Calculated properties

- 2H-WSe2 (P63/mmc) containing 2.0×10²¹ cm⁻³ substitutional Ti_W defects (12.5% of W sites), bulk layered crystal, neutral dopants (q = 0) in a periodic array, cell vectors fixed at the undoped r2SCAN+rVV10 lattice, site symmetry -6m2: r²SCAN+rVV10 (remark: not checked against measurements) mean nearest-neighbor distance of Ti 2.517 Å, displacement of Ti from the lattice site 0.00 Å, mean nearest-neighbor distance of the replaced atom in the undoped host 2.533 Å